{"formula": "Ti2NbGe2", "sg": "P4/mbm", "case": "neutral Nb vacancy, 40-atom cell, from the pure elements", "xc": "vdW-DF-cx", "remark": "doubtful: it includes the strain energy of another functional's geometry", "formation energy [eV]": 2.99}